DFT results

FeAlO₄ in I4₁md was studied in HSE06 hybrid DFT (remark: doubtful), where its calculated band gap equals 0.63 eV.

Ca₃WO₆ in P2₁/c (+1.2% uniaxial strain along [100]) was studied in DFT (PBEsol) (remark: doubtful), where its reciprocal of the direction-averaged inverse hole effective mass equals 3.773 m_0.

Fe₇Ni in Pmmm was studied in r2SCAN meta-GGA, where its average volume per atom equals 11.6 Å³/atom.

In₂N in P6₃mc was studied in OFR2, where its average DOS within approximately ±0.2 eV of the Fermi level equals 0.248 states/eV per atom.